Simulation summary

compound; symmetry; theory; energy of formation [eV per atom]
tetragonal W5Si2; #127; r²SCAN; 0.00